DFT results

Within DFT-r2SCAN, orthorhombic La₂PdAu in Amm2 is found to have a N(EF) with SOC of 0.89 per eV per atom. Nb5Rh4Au in P4/mmm was studied in DFT-r2SCAN, where its N(EF) with SOC equals 0.82 per eV per atom. Within r²SCAN+rVV10, monoclinic PdSbTe in P2₁/c is found to have a N(EF) with SOC of 0.47 per eV per atom. Within DFT-r2SCAN, rhombohedral Sr₃Rh₇Sn₂ in R3̄m is found to have a N(EF) with SOC of 0.82 per eV per atom. Within DFT-r2SCAN, rhombohedral LaAuAl₄Si₂ in R3̄m is found to have a N(EF) with SOC of 0.22 per eV per atom. Within DFT-r2SCAN, Y5Co2Sn in I4/mcm is found to have a N(EF) with SOC of 0.47 per eV per atom. hexagonal Zr₄AuInN₂ in P6̄m2 was studied in DFT-r2SCAN, where its N(EF) with SOC equals 0.43 per eV per atom. hexagonal Sr₂Pt₃Zn in P6₃/mmc was studied in DFT-r2SCAN, where its N(EF) with SOC equals 0.44 per eV per atom. Within DFT-r2SCAN, Ca2Mg6Sn3 in P-62m is found to have a N(EF) with SOC of 0.28 per eV per atom. tetragonal Ca₂TiPt₃Ge₄ in P4̄m2 was studied in DFT-r2SCAN, where its N(EF) with SOC equals 0.40 per eV per atom. Within r²SCAN+rVV10, monoclinic BaSb₂ in P2₁/m is found to have a N(EF) with SOC of 0.08 per eV per atom. Within DFT-r2SCAN, rhombohedral Mg₃Zr₂Pt₂ in R3̄m is found to have a N(EF) with SOC of 0.43 per eV per atom and an E_coh with spin-orbit coupling of 4.54 eV per atom. Within DFT-r2SCAN, HfZr2O in Pnna is found to have a N(EF) with SOC of 0.42 per eV per atom and an E_coh with spin-orbit coupling of 6.49 eV per atom. Within DFT-r2SCAN, SrPd2SnP in P4/nmm is found to have a N(EF) with SOC of 0.47 per eV per atom. tetragonal YbRuRhGe₂ in I4̄m2 was studied in DFT-r2SCAN, where its N(EF) with SOC equals 1.32 per eV per atom. Within DFT-r2SCAN, tetragonal Pt₂CoGa in I4/mmm is found to have a N(EF) with SOC of 0.25 per eV per atom. Rb2Mg5Tl3 in I4/mmm was studied in DFT-r2SCAN, where its N(EF) with SOC equals 0.50 per eV per atom. Within DFT-r2SCAN, Ba2In15Sn2 in R-3m is found to have a N(EF) with SOC of 0.42 per eV per atom. cubic MgNiRuSn in F4̄3m was studied in DFT-r2SCAN, where its N(EF) with SOC equals 0.47 per eV per atom. Within DFT-r2SCAN, tetragonal Zr₄CrBi₂ in I4/mcm is found to have a N(EF) with SOC of 0.17 per eV per atom. trigonal ScTiSnC in P3̄m1 was studied in DFT-r2SCAN, where its N(EF) with SOC equals 0.53 per eV per atom. SrRu4Bi12 in Im-3 was studied in r²SCAN+rVV10, where its N(EF) with SOC equals 0.49 per eV per atom. trigonal SrLaIrO₆ in P3̄1c was studied in DFT-r2SCAN, where its N(EF) with SOC equals 0.55 per eV per atom. Within r²SCAN+rVV10, trigonal K₃AgAu₂Cl₉ in P3̄m1 is found to have a N(EF) with SOC of 0.15 per eV per atom. Within r²SCAN+rVV10, monoclinic Na₅NpSe₆ in C2/m is found to have a N(EF) with SOC of 0.64 per eV per atom. Within r²SCAN+rVV10, monoclinic Au₂InTe₃ in Cc is found to have a N(EF) with SOC of 0.38 per eV per atom. Within DFT-r2SCAN, Cu2Au3 in I4/mmm is found to have a N(EF) with SOC of 0.29 per eV per atom. Pd5AuGe in P4/mmm was studied in DFT-r2SCAN, where its N(EF) with SOC equals 0.37 per eV per atom. Within r²SCAN+rVV10, triclinic AgAuBr₃ in P1̄ is found to have a N(EF) with SOC of 0.23 per eV per atom. monoclinic La₆Sb₃As₂Se in C2/m was studied in r²SCAN+rVV10, where its N(EF) with SOC equals 0.22 per eV per atom. trigonal Mn₂TeSe₃ in P3̄m1 was studied in r²SCAN+rVV10, where its N(EF) with SOC equals 0.34 per eV per atom. Within DFT-r2SCAN, tetragonal HfRh₄Zn₂Al in P4/mmm is found to have a N(EF) with SOC of 0.22 per eV per atom and an E_coh with spin-orbit coupling of 5.09 eV per atom.